First-principles data

According to optB86b-vdW, a neutral vacant Ca site in Ca₂PdZn₃Al₄ in No. 115 (cell size N_atoms = 30) (remark: doubtful) has a near-Fermi-level density of states (DOS, window half-width ≈ 0.4 eV) of 0.486 states/eV per atom.
At the r2SCAN+SOC level, Y substituting for Hf in HfNb₂C₂ in No. 12 (1 out of 7) shows a near-Fermi-level density of states (DOS, window half-width ≈ 0.4 eV) of 0.333 states/eV per atom.
At the GFN1-xTB (tight binding) level, Ge₃Si₃C₂ in No. 25 shows a near-Fermi-level density of states (DOS, window half-width ≈ 0.4 eV) of 0.095 states/eV per atom.
At the optB86b-vdW level, Sn substituting for Nb in TiTa₄NbC₆ in No. 25 (1 out of 4) shows a near-Fermi-level density of states (DOS, window half-width ≈ 0.4 eV) of 0.319 states/eV per atom.
At the r2SCAN level, TiTaCo₂Al₄ in No. 25 shows a near-Fermi-level density of states (DOS, window half-width ≈ 0.4 eV) of 0.459 states/eV per atom.
According to OFR2, Pb substituting for Mg in MgY₃O in No. 166 (1 out of 7) has a near-Fermi-level density of states (DOS, window half-width ≈ 0.4 eV) of 0.602 states/eV per atom.
According to BEEF-vdW, Si substituting for Sb in BaZn₂Sb₂ in No. 139 (1 out of 10) has a near-Fermi-level density of states (DOS, window half-width ≈ 0.4 eV) of 0.264 states/eV per atom.
At the optB88-vdW level, YNi₃AuB in No. 162 shows a near-Fermi-level density of states (DOS, window half-width ≈ 0.4 eV) of 0.462 states/eV per atom.
At the r2SCAN+SOC level, In substituting for Sn in Nb₄SnC₂P in No. 187 (1 out of 4) shows a near-Fermi-level density of states (DOS, window half-width ≈ 0.4 eV) of 0.412 states/eV per atom.
According to HSE06, Y substituting for Sr in SrCaAg₂ in No. 123 (1 out of 8) has a near-Fermi-level density of states (DOS, window half-width ≈ 0.4 eV) of 0.600 states/eV per atom.
According to r2SCAN, Zr substituting for vanadium in VCuAl in No. 129 (1 out of 8) has a near-Fermi-level density of states (DOS, window half-width ≈ 0.4 eV) of 0.543 states/eV per atom.
At the r2SCAN+rVV10 level, Ag₅In₃ in No. 156 shows a near-Fermi-level density of states (DOS, window half-width ≈ 0.4 eV) of 0.318 states/eV per atom.